When the Fe-In pair (Fe_Ga–In_Ga) in GaN (charge +1, spin 2, about Cs symmetry, nucleus: N with 1 Fe at 1.94 Å and 3 Ga at 1.98 to 1.99 Å, 1.94 Å from the atom with the most spin) is calculated with hybrid DFT (HSE06), the isotropic part of the nitrogen-14 hyperfine tensor is 5.23 MHz, the ¹⁴N anisotropic hyperfine constant b (A∥ = a + 2b) is -1.16 MHz, the ¹⁴N quadrupole coupling constant e²qQ/h is 0.75 MHz, the quadrupolar asymmetry parameter ηQ is 0.62, the N↑ − N↓ in the atom's Voronoi cell is 0.090 electrons and the s-orbital spin population in the atom's PAW sphere is 0.007 electrons. When a Hg-for-Al substitution (Hg_Al) in AlN (charge +1, spin 1, about Cs symmetry, nucleus: N with 3 Al at 1.85 to 1.90 Å and 1 Hg at 2.11 Å, 3.52 Å from the atom with the most spin, mean of 2 alike) is calculated with r2SCAN on HSE06 geometries (remark: in a test radical the isotropic part was over 25% off the all-electron value), the isotropic part of the nitrogen-14 hyperfine tensor is 3.72 MHz and the ¹⁴N anisotropic hyperfine constant b (A∥ = a + 2b) is 3.71 MHz. We ran r2SCAN on HSE06 geometries on C on N's site next to interstitial H in BN in F-43m (charge -1, spin 1/2, about Cs symmetry, nucleus: N with 4 B at 1.55 to 1.57 Å, 2.54 Å from the atom with the most spin) (remark: this charge is never the stable one; in a test radical the isotropic part was over 25% off the all-electron value) and found that its isotropic part of the nitrogen-14 hyperfine tensor is 9.46 MHz and its ¹⁴N anisotropic hyperfine constant b (A∥ = a + 2b) is 0.65 MHz. When the B-Hf pair (B_Si–Hf_Si) in β-Si3N4 (charge 0, spin 1/2, about Cs symmetry, nucleus: N with 1 B at 1.56 Å and 2 Si at 1.73 to 1.74 Å, 2.5 Å from the atom with the most spin, mean of 2 alike) is calculated with r2SCAN on HSE06 geometries (remark: in a test radical the isotropic part was over 25% off the all-electron value), the isotropic part of the nitrogen-14 hyperfine tensor is 5.43 MHz and the ¹⁴N anisotropic hyperfine constant b (A∥ = a + 2b) is 3.07 MHz.